Simulation summary

[GGA-PBEsol] TiCoSi4 (Amm2): average DOS within approximately ±0.2 eV of the Fermi level = 0.559 states/eV per atom
[LDA] GaAlNAs (Pmm2, #25), under +1.8% shear between [001] and [100]: average DOS within approximately ±0.2 eV of the Fermi level = 0.147 states/eV per atom, strain energy = 1.219 meV/atom, shear stress τ = 1.384 GPa
[GGA-PBEsol] Ni4N (nickel nitride) (P-43m, #215), ε_biax = +2% in the (001) plane, all other strains zero: average DOS within approximately ±0.2 eV of the Fermi level = 0.920 states/eV per atom, strain energy = 9.817 meV/atom, average in-plane stress (σ_xx + σ_yy)/2 (tensile > 0) = 7.303 GPa
[r2SCAN+rVV10] Ti3MoSi3Ge (Pm), -1% uniaxial strain along [100]: average DOS within approximately ±0.2 eV of the Fermi level = 0.504 states/eV per atom
[GGA-PBEsol] Pt6GeSi2 (P-62m, #189): average DOS within approximately ±0.2 eV of the Fermi level = 0.205 states/eV per atom
[GGA-PBE] cubic Laves phase YAl2: average DOS within approximately ±0.2 eV of the Fermi level = 0.590 states/eV per atom
[PW91] SiGe (P63/mmc, #194): average DOS within approximately ±0.2 eV of the Fermi level = 0.374 states/eV per atom, total energy with respect to the P3m1 structure = 344.3 meV/atom
[r²SCAN] NaSn2As2 (R-3m): average DOS within approximately ±0.2 eV of the Fermi level = 0.290 states/eV per atom
[GGA-PBE] RuNiGeSi (Pm, #6), biaxial ε_∥ = -1%, (001) plane (remark: doubtful): average DOS within approximately ±0.2 eV of the Fermi level = 0.276 states/eV per atom
[LDA] intermetallic AgAl3 (P4/mmm, #123), biaxial ε_∥ = -3%, (001) plane (remark: doubtful): average DOS within approximately ±0.2 eV of the Fermi level = 0.348 states/eV per atom, avg. Fermi velocity v_F = 9.603 10⁵ m/s
[AM05] intermetallic CuSc (Cmcm, #63): average DOS within approximately ±0.2 eV of the Fermi level = 0.773 states/eV per atom
[WC] YAu2Tl (Fm-3m): average DOS within approximately ±0.2 eV of the Fermi level = 0.451 states/eV per atom, avg. Fermi velocity v_F = 8.460 10⁵ m/s
[GGA-PBEsol] Ba2CuWO6 (barium copper tungsten oxide) (Fm-3m, #225): average DOS within approximately ±0.2 eV of the Fermi level = 0.404 states/eV per atom
[PBE+D3(BJ)] WReS2Se2 (P-6m2, #187): average DOS within approximately ±0.2 eV of the Fermi level = 0.371 states/eV per atom
[LAK] HfTaGeO6 (Imm2, #44): average DOS within approximately ±0.2 eV of the Fermi level = 0.093 states/eV per atom
[GGA-PBE] SrMnSi2 (strontium manganese silicide) (I4/mmm, #139), at p = 8 GPa (remark: doubtful): average DOS within approximately ±0.2 eV of the Fermi level = 0.718 states/eV per atom
[GGA-PBE] CoPd3GeSi3 (Pm, #6), ε_biax = +2% in the (001) plane, all other strains zero: average DOS within approximately ±0.2 eV of the Fermi level = 0.319 states/eV per atom, strain energy = 11.54 meV/atom, average in-plane stress (σ_xx + σ_yy)/2 (tensile > 0) = 5.945 GPa
[GGA-PBEsol] GeScSbSe2Te2 (I-4m2, #119) (remark: doubtful): average DOS within approximately ±0.2 eV of the Fermi level = 0.152 states/eV per atom
[GGA-PBE] hcp Cu (P63/mmc): average DOS within approximately ±0.2 eV of the Fermi level = 0.323 states/eV per atom, avg. Fermi velocity v_F = 9.960 10⁵ m/s
[GGA-PBEsol] HfNbS4 (hafnium niobium sulfide), ultrathin sheet, biaxial strain ε_∥ = -2%: average DOS within approximately ±0.2 eV of the Fermi level = 0.331 states/eV per atom, strain energy = 10.22 meV/atom, avg. in-plane σ_2D (tension > 0) = -2.378 N/m
[GGA-PBEsol] intermetallic NbWMo6 (Pmmm, #47): average DOS within approximately ±0.2 eV of the Fermi level = 0.510 states/eV per atom
[rSCAN] hcp La (P63/mmc, #194), initial structure: hcp: average DOS within approximately ±0.2 eV of the Fermi level = 1.789 states/eV per atom, avg. Fermi velocity v_F = 3.831 10⁵ m/s
[GGA-PBEsol] intermetallic MgNi2Ga (Fm-3m, #225): average DOS within approximately ±0.2 eV of the Fermi level = 0.593 states/eV per atom, avg. Fermi velocity v_F = 5.452 10⁵ m/s, Hill shear modulus = 44.30 GPa, E_VRH = 120.0 GPa, C11 = 154.9 GPa, C12 = 128.8 GPa
[GGA-PBEsol] intermetallic SrMg2Al (P4/mmm, #123): average DOS within approximately ±0.2 eV of the Fermi level = 0.641 states/eV per atom